Task: estimate the r2SCAN meta-GGA result for the oxygen vacancy with an added fluorine atom near the interface of orthorhombic Hf0.5Zr0.5O2(100) deposited on amorphous SiO2 (within orthorhombic-phase Hf0.5Zr0.5O2 at a distance of 0.3 Å from interface 1) (remark: one site in one model; not checked against measurements).
Answer: binding energy (positive if bound) relative to interstitial F 5.9 Å into the amorphous SiO2 (Fermi level at the VBM of orthorhombic Hf0.5Zr0.5O2) 3.06 eV